| Compound | Case | Method | Remark | Result |
|---|---|---|---|---|
| O-covered Mo(110) (0.50 ML, threefold sites, 2×1) | C atom (in C9H17N2Zr; bonded to 3 H and N; one of 4 alike) of reacted ZrCp(NMe2)3 (split into C9H17N2Zr (on Mo and O) and C2H6N (on Mo)), coverage 0.89 per nm² | RPBE ΔSCF on r²SCAN+rVV10 geometries | not checked against measurements; other products may be lower | C 1s XPS chemical shift vs. C bonded to 3 H and N in gas-phase CpZr[N(CH3)2]3 (adsorbate-free surface work function added) -0.79 eV |
| HF attack on Si(OH)3-OH in water with cleavage of the Si-O bond | 1 further explicit water, etchant at 1 mol/L, an alternative to the lowest path found, associative path | LC-ωPBE-D3(BJ)/SMD//B3LYP-D4 | this method missed its lab check | Gibbs free energy barrier at 25 °C (largest rise from the reactants or any preceding minimum) 83.6 kJ/mol |